Simulation summary

Within GGA-PBEsol, AgSi2SrZn [I-4m2, No. 119] is found to have a density of states within about 0.2 eV of the Fermi level of 0.232 states/eV per atom, a shear modulus (Hill average) of 52.29 GPa, a Young's modulus (Hill average) of 128.6 GPa, an elastic constant C11 of 143.2 GPa, an elastic constant C12 of 35.13 GPa and an elastic constant C13 of 50.79 GPa.
Within PET-OMat-S+D3(BJ) (machine-learned potential), substitutional tellurium on the sulfur site (site 4 of 6) in S6Se4Sn4Zr [P3m1, No. 156] (1 in 18) is found to have a substitution energy of 0.80 eV.
Within r²SCAN+SOC, substitutional nitrogen on the sulfur site in Ba2BiCa2SSb [I4mm, No. 107] (1 in 5) (remark: doubtful: it includes the strain energy of another functional's geometry) is found to have a substitution energy of 2.08 eV.
Within PBEsol+DMFT, the (110) facet of MoPt2 [Immm, No. 71] (6.8 Å film) is found to have a largest lasting moment of a d shell in the paramagnet of 0.263 μB, a largest instantaneous moment of a d shell of 1.853 μB and a mass enhancement of the quasiparticles of 1.125.